With rVV10, we obtain for trigonal VTaCSe2 [P3m1] (+1.5% biaxial strain in the (11-20) plane) (remark: without LO-TO splitting) a highest optical phonon frequency at Γ of 556 cm-1.
Calculations on cubic Sr4Zr3PbO12 [Im-3m] (on the lattice of Ba4Zr3PbO12) with HSE06 yield a theoretical minimum direct band gap of 3.962 eV.